Calculated properties

[HSE06 ΔSCF on r2SCAN+rVV10 geometries] (0001) face of wurtzite-structure ZnO after hydroxylation, carrying 5.6 OH bridges per nm², O atom (bonded to C; 4.7 Å above the adsorbate-free surface's top heavy atom) of intact adsorbed Mo(CO)6, surface coverage 0.92 nm⁻² (remark: not checked against measurements; the slab has an unscreened polarization field; a bond of the surface opens): shift in O 1s binding energy from O bonded to C in gaseous hexacarbonylmolybdenum = -4.02 eV
[CCSD(T)//ωB97X-D3(BJ)] gas-phase proton-transfer reaction Si(CH₃)₂(OH)₂ + H₂O → Si(CH₃)(OH)₃ + CH₄: ΔH of reaction at 298 K = -115.7 kJ mol⁻¹
[r2SCAN-D4/SMD//B3LYP-D4] the aqueous oxidation of the Si-Si bond of SiH2-Si on an edge of a ten-atom cage cut from silicon and capped with H, as on a (100) face (a cluster model of silicon) by peracetic acid with HF, 3 further explicit waters, etchant at 1 mol/L, its parts already together, multistep oxidation (remark: this method missed its lab check): Gibbs energy of activation at 25 °C taken as the largest increase from the reactants or any preceding minimum = 110.1 kJ mol⁻¹, log10(k_Eyring/s⁻¹) per bond at 25 °C with 1 mol/L pre-associated etchant = -6.5
[optB88-vdW//rev-vdW-DF2] CoCl₂ on Al/Co-terminated CoAl(110) in the presence of preadsorbed C₂H₅ (5.5 × 10¹⁴ cm⁻²), surface cell area 0.91 nm² (remark: the same calculation in rev-vdW-DF2 missed its lab check on clean surfaces; the layer rearranges into a higher form than its reference, and a lower one may exist; the search may have missed a lower arrangement of the layer): adsorbate binding energy (negative = attractive) = -1.90 eV
[r²SCAN] amorphous InZnO_x (In/Zn = 2/1), O atom (bonded to 3 In and 1 Zn; 3.82 Å from the defect) at an O vacancy (charge +2; the missing O was bonded to 3 In and 1 Zn; nearest metals In at 2.3 Å, In at 2.5 Å, In at 2.6 Å, In at 2.8 Å and Zn at 2.9 Å) (remark: not checked against measurements; a learned potential made the glass; includes a lasting rearrangement of the glass; without the cell's charged background, about 0.2 eV higher per unit of positive charge; with the core hole its sign may differ): initial-state O 1s core-level shift (CLS) from the mean O binding energy in the defect-free film = -0.25 eV, defect-induced initial-state shift in the O 1s binding energy of the same atom = 0.01 eV
[transition-state theory on r2SCAN+rVV10] vitreous Hf₂Si₂O₅N₂, reaction Hf-O + HBr → Hf-Br + H-O of one molecule with one Hf-O bond, at one 2.02 Å bond picked for a low transition state, with the attacked Hf bonded to 3 O and 2 N, and the leaving O to 1 Si and 1 Hf at an angle of 104° to the bond (remark: not checked against measurements; a learned potential made the glass; the search is unsure in glasses with a metal; the attacked bond doesn't fully break; no tunnelling or back reaction): log10 of the first-order rate constant in s⁻¹ at 400 °C for a molecule adjacent to the bond = 12.2, log₁₀ k_eff (effective rate per bond in s⁻¹, equilibrium with 1 bar gas, 400 °C) = 1.2, log10 of the first-order rate constant in s⁻¹ at 900 °C for a molecule adjacent to the bond = 12.6, log₁₀ k_eff (effective rate per bond in s⁻¹, equilibrium with 1 bar gas, 900 °C) = 3.3
[ωB97M-V/SMD//B3LYP-D4] first intermediate in the cleavage of the Ta–O bond of the Ta₂O₅ cluster model TaO(OH)₂-OTaO(OH)₂ by H₃PO₄ in aqueous solution, 2 further explicit waters, etchant at 1 mol/L, a path on which the metal first binds the new group; at this point: with the bond whole and a new group other than water on the metal: Wiberg bond order (WBO) of the tantalum–oxygen bond to the leaving group = 0.60, intrinsic atomic orbital (IAO) charge on the Ta center = 1.98 e, leaving O atom charge (IAO) = -0.79 e
[RPBE on r2SCAN geometries] Pd at an W site in a-W₅₀Si₂₀N₃₀, mean across local environments, one per site (remark: not checked against measurements; a learned potential made the glass; only 2 sites gave a value; sites were chosen for an easy hop of the host's atom): hopping barrier to a neighbouring vacant W site = 0.67 eV
[r²SCAN] TaSi2 [P6222], free-standing 0.78 nm thick (10-10) film, 11 atomic layers, both faces Si-terminated and cut 0.66 Å above the next Si layer (remark: this method missed its lab check on elements' work functions): electron work function = 4.50 eV
[rev-vdW-DF2 on r2SCAN+rVV10 geometries] single Pb atom on freestanding 1T-HfSe₂ monolayer with one Se vacancy in the top Se layer (remark: the same calculation in r2SCAN+rVV10 missed its lab check; may not be converged): ΔETS for atom permeation, referenced to the gas-phase atom = 0.63 eV, saddle-point energy for permeation through the sheet, relative to an adatom on the pristine sheet = 2.81 eV
[RPBE//rev-vdW-DF2] the reaction Mo((CH3)3CN)2(N(CH3)2)2* → Mo((CH3)3CN)2(CH3NCH2)(N(CH3)2)* + H* on Si-terminated tetragonal MoSi2(112) precovered with 3.6 I per nm², 1.65 nm² cell (remark: any barrier to entering the layer is left out): ETS relative to the gas-phase reactant = 2.88 eV
[LAK with a full core hole on r2SCAN geometries] InGaZnO₄ quenched into the amorphous state at 270 K ps⁻¹, O atom (neighbours Zn at 2.06 Å (which has 5 O), In at 2.10 Å (6 O), Zn at 2.12 Å (5 O), In at 2.21 Å (6 O)), defect-free, melt-quenched sample 6, broadened by 1 eV, energy scale aligned to the experimental peak of ZnO (remark: such values missed their lab check; a learned potential made the glass): rising-edge energy at 0.25 Mb in the O K-edge absorption spectrum = 531.08 eV, centroid energy of the O K-edge absorption spectrum between 528 and 548 eV = 538.57 eV, oxygen K-edge absorption peak energy (1st of 3 peaks) = 532.6 eV, O K-edge XAS peak position (peak 2 of 3) = 540.1 eV, O K-edge photoabsorption peak location (no. 3 of 3) = 545.3 eV
[PBEsol on rescaled r2SCAN geometries] cobalt (Co) [Fm3̄m, #225], Ti-O pair (Ti on Co's site and interstitial O), separated by 1.89 Å, 4 host atoms adjacent to both, 5 Co around O, 108-site supercell (remark: not checked against measurements): E_bind (> 0 attractive, < 0 repulsive) = 0.738 eV
[GGA-PBEsol] β-Si3N4(0001) with 6.0 NH2 and 6.0 NH per nm², band of the antisymmetric N-H stretch of NH2 bonded to Mo (mixed with the antisymmetric N-H stretch of weakly hydrogen-bonded NH2 bonded to Si; one mode per cell) at the reacting site after the step N-MoF5* + NH3 → N-MoF4(NH2)* + HF (earlier: MoF6 binds at N-H and loses F as HF; one surface proton had also moved), 1.5 nm² cell (remark: the product may have lower forms): average length of the stretching bonds = 1.021 Å
[GGA-PBEsol] Mn_6 on clean RuAl(110), lowest-energy non-flat-lying structure: minimum intra-cluster Mn-Mn bond length = 2.12 Å, shortest distance to a surface Ru atom = 2.43 Å, qB(cluster) = 0.66 e, total Hirshfeld spin moment of the cluster = 18.1 Bohr magnetons, cluster–substrate binding energy excluding the relaxation of the detached cluster (positive = bound) = 13.76 eV
[r2SCAN ΔSCF] amorphous GaZnO_x (Ga/Zn = 1/5), Zn atom (with a share of the trapped electrons; neighbours O at 1.97, 1.98 and 2.12 Å; nearest metal Zn at 2.49 Å; 1.86 Å from the defect) at an O vacancy (charge 0; the missing O was bonded to 1 Ga and 3 Zn; nearest metals Zn at 1.4 Å, Zn at 1.8 Å, Zn at 1.9 Å, Ga at 3.0 Å and Zn at 3.4 Å) (remark: not checked against measurements; a learned potential made the glass; includes a lasting rearrangement of the glass): ΔEB(Zn 2p) with respect to the pristine-film Zn average = -0.14 eV
[RPBE+D4] Ti substituting for Sc at the coincidence interface of Al3Sc(111) with two sheets of graphene, one solute atom per 0.87 nm², matched at 3:16 surface cells, rotated by 30°, graphene strained by 1.8% and 1.8% (remark: the same calculation in r2SCAN missed its lab check; an idealized interface, with no sites tried inside the graphene): Rice-Wang embrittlement energy per solute atom, signed negative for embrittlers and positive for cohesion enhancers, solute ending up on the Al₃Sc fracture surface = 0.01 eV
[HSE06-D3(BJ)//r2SCAN+rVV10 with a ωB97M-V cluster correction] H-Si(100) surface (2×1, 1 H on each dimer atom), etch step (*Si)2(*SiH)Si• + SF4(g) → (*Si)2(*SiH)SiF + SF3(g) (the dangling bond taking F from SF4), 1.18 nm² surface cell (remark: not checked against measurements; a structure isn't fully relaxed; its electronic state is in doubt): energy required to desorb the volatile reaction product = 0.05 eV
[HSE06 ΔSCF on r2SCAN geometries] zincblende zinc(II) selenide [F4̄3m, #216], Se antisite on the Zn site (SeZn), charge 0, atom: Zn with 4 Se at 2.37 to 2.49 Å, 4.7 Å from the defect (remark: such values missed their lab check, which had only other elements): Zn 2p core-level shift relative to the perfect crystal = -0.26 eV
[r2SCAN+rVV10 on rescaled r2SCAN geometries] titanium trialuminide (TiAl₃) [I4/mmm, #139], Br hopping between interstitial positions, host Al pushed off its site and replaced by Br in the relaxed initial state (remark: not checked against measurements): 3D migration energy barrier Em without zero-point correction = 1.39 eV, activation energy for three-dimensional migration including r2SCAN zero-point energy = 1.39 eV
[HSE06 on r2SCAN+rVV10 geometries] Cd-doped wurtzite ZnO with Cd on 25% of cation sites, uniform switching path through layered-hexagonal, (0001) film, ε_biax = -1%, one quasirandom Zn₃₆Cd₁₂O₄₈ cell: calculated band gap (at the transition state) = 2.26 eV
[rev-vdW-DF2] Al(CH3CH(CH2)CH3)(iPr-amd) adsorbed on Al-terminated Ni2Al3(10-11), iPr-amd: N,N'-diisopropylacetamidinate: d_min(Al_ads-Al_surf) = 2.55 Å, shortest adsorbate-to-substrate C–Al bond distance = 2.07 Å, shortest adsorbate-to-substrate N–Al bond distance = 2.01 Å, max. Al-C bond length (adsorbate) = 2.51 Å, r_max(C–C), adsorbate-internal bonds = 1.54 Å, intra-adsorbate Al–N bond length = 1.98 Å
[r²SCAN] amorphous InGaO_x (In/Ga = 3/1), O atom (bonded to 2 In and 2 Ga; 3.93 Å from the defect) at an O vacancy (charge 0; the missing O was bonded to 4 In; nearest metals In at 1.8 Å, In at 2.0 Å, In at 2.4 Å, In at 2.6 Å and In at 3.3 Å) (remark: such values missed their lab check; a learned potential made the glass; it may ionize in a larger cell): nuclear quadrupole coupling constant C_Q of ¹⁷O = 3.17 MHz, quadrupolar asymmetry = 0.49
[r2SCAN ΔSCF on r2SCAN+rVV10 geometries] α-cristobalite SiO2(101) with 4.9 single silanols per nm², O atom (in ClOV; bonded to V; accepting an H bond from O) of the adsorbed product of the step O-VOCl2* + H → O-VOCl* + HCl (earlier: VOCl3 binds at O-H and loses Cl as HCl), coverage 0.61 per nm² (remark: not checked against measurements; the product may have lower forms): O 1s core-electron binding energy shift (ΔCEBE) relative to O bound to V in an isolated VOCl₃ molecule = -1.68 eV, initial-state component of the O 1s binding energy shift with respect to O bound to V in gaseous VOCl₃ = -1.20 eV, screening contribution to the O 1s binding energy shift with respect to O bound to V in gaseous VOCl₃ = -0.48 eV